Simulation summary

crystal	symmetry	method	V/N [Å³/atom]
Cu2Y7P3S5	P3m1, trigonal	DFT (r2SCAN)	20.2
Re3Si4Te3	Im-3m, cubic	HSEsol	17.6
ZrRuSi2	Cmcm	DFT (r2SCAN)	15.3
Mg5NaB10C2	Amm2, orthorhombic	DFT (r2SCAN)	9.3
RhYSe2S	Pnma, orthorhombic	HSE06+D3	18.8
SrLaZrTaO4N2	P21	hybrid DFT (HSE06)	13.6
GaAlGe2Si4Te2	R3m	r²SCAN+rVV10	24.6
InGe2As	Pmm2, orthorhombic	r²SCAN+rVV10	25.4